IrO2 (P42/mnm), (101) surface, 10.3 Å film / HSE (remark: doubtful: it includes the strain energy of another functional's geometry) / surface energy: 1.96 J/m²